Calculated properties

Mg2Au9Zn3 [C222, #21] was studied in DFT-r2SCAN, where its Bader volume averaged over Mg sites equals 6.7 Å3, its Bader volume averaged over Au sites equals 22.2 Å3 and its Bader volume averaged over Zn sites equals 11.4 Å3.

hexagonal Bi2Ge2Te5 [P-3m1] was studied in r²SCAN+rVV10, where its Bader volume averaged over Bi sites equals 27.0 Å3, its Bader volume averaged over Ge sites equals 22.0 Å3 and its Bader volume averaged over Te sites equals 36.8 Å3.

GaTeI7 [Pc] was studied in r²SCAN+rVV10 shifted to the HSE06 gap, where its calculated E_onset − Eg equals 0.13 eV, its direct absorption edge (α = 10 μm⁻¹) equals 2.73 eV, its α_dir(589 nm) equals 0.00 per μm and its ideal solar cell efficiency for a 0.5 μm thick absorber with direct absorption only equals 10.6 %.

Ca2CuGeSi2 [Fmmm, #69] was studied in DFT-r2SCAN, where its DOS(EF) equals 0.13 per eV per atom.